GeSi2O2 [P2221], no spin by r2SCAN → volumetric mass density 3.22 g/cm3, E_coh 5.54 eV per atom
LiNi [P-6m2] by PBEsol → shear modulus 41 GPa, Young's modulus (Y) 109 GPa
Ba2V5Sb5 [I4/m] by r2SCAN → volumetric mass density 5.38 g/cm3, decomposition energy (negative if stable) 155 meV per atom, E_coh 3.79 eV per atom, electronic DOS g(EF) 0.45 per eV per atom
MnGaB [Cmcm] by r2SCAN (remark: the magnetic order is undecided) → largest atomic magnetic moment 2.50 μB, saturation magnetization 0.71 T, magnitude of the spin polarization at the Fermi level 4 %, energy by which FM order is favored over the best competing order 2 meV per magnetic atom
Ti2TcO6 [P2/m], (10-1) slab by r2SCAN → surface energy σ 1.13 J/m2
La15Ni8O32 [Cm] by r2SCAN (remark: the magnetic order is undecided) → largest atomic magnetic moment 1.48 μB, saturation magnetization 0.14 T, magnitude of the spin polarization at the Fermi level 100 %, energy by which FM order is favored over the best competing order -8 meV per magnetic atom
Fe2Sn13 [P-1] by r2SCAN → volumetric mass density 6.86 g/cm3, decomposition energy (negative if stable) 204 meV per atom, E_coh 3.24 eV per atom, electronic DOS g(EF) 0.44 per eV per atom
Ga2TeSe2 [Cc] by G0W0 with spin-orbit coupling → theoretical energy gap 1.53 eV
AlSi2C2N [Cmc21] by r²SCAN+rVV10 → shear modulus 172 GPa, Young's modulus (Y) 411 GPa
La2CuTi2O8 [Cmmm] by HSE06 → volume per atom 11.8 Å³/atom
BaV2O5(OH) [Pm] by r²SCAN+U → volume per atom 13.5 Å³/atom
YPSe3 [P21] by r²SCAN+rVV10 → volumetric mass density 4.63 g/cm3, decomposition energy (negative if stable) 24 meV per atom, E_coh 4.33 eV per atom
Ca2Y2O5 [P-1] by r2SCAN → volume per atom 15.3 Å³/atom
Ti11MnO4 [P63/mmc] by r2SCAN → total magnetic moment per atom 0.00 μB per atom
GaV2O6 [P21/c] by r2SCAN → volumetric mass density 4.96 g/cm3, decomposition energy (negative if stable) 55 meV per atom, E_coh 5.63 eV per atom
Y2PtSe4 [C2/m] by r²SCAN+rVV10 → formation enthalpy -1.58 eV per atom
CaF2-type CoSi2 by r²SCAN+DMFT at 600 K with a fixed double counting, paramagnetic → gap in the paramagnetic DMFT spectral function 0.0 eV, mass enhancement m*/m from DFT+DMFT 1.10, largest equal-time local moment ⟨m_z²⟩^(1/2) from dynamical mean-field theory (DMFT) 1.24 μB, largest long-lived local moment of the paramagnet along a single axis from dynamical mean-field theory 0.00 μB
VCu [P4/nmm] by r2SCAN → theoretical energy gap 0.00 eV
CsPO3 [Pma2] by r²SCAN0 → theoretical direct band gap 8.01 eV, volumetric mass density 3.65 g/cm3
Sb(BF4)F4 [Cmcm] by G₀W₀@r²SCAN (with r²SCAN's spin-orbit coupling added) → theoretical min. direct gap (G0W0, incl. SOC) 10.01 eV, theoretical direct QP gap minus fundamental QP gap (G_0W_0, SOC included) 0.00 eV
SrNi2As2 [I4/mmm] by the RPA on formation and cohesion (on r²SCAN's orbitals) (remark: from grey As) → random-phase-approximation (RPA) formation energy -0.67 eV per atom
AgTaSb2S6 [Cc] by r²SCAN+rVV10 → theoretical direct band gap 0.99 eV
YAu3S3 [R-3c] by r²SCAN+rVV10 → volumetric mass density 8.04 g/cm3, E_coh 4.40 eV per atom
Co2B6O9ClF2(NO3) [R3] by r²SCAN+U+rVV10 (remark: the magnetic order is undecided) → total magnetic moment per atom 0.25 μB per atom